At the mBEEF level, a (001) film of CaMgF4 (about 8 Å thick (on the ordered crystal's own axes)) shows a valence band maximum below the vacuum level of 8.10 eV. At the r2SCAN meta-GGA level, the (001) facet of Sr3SiO (Pnma) (7.0 Å thick film) shows a valence band maximum below the vacuum level of 2.01 eV.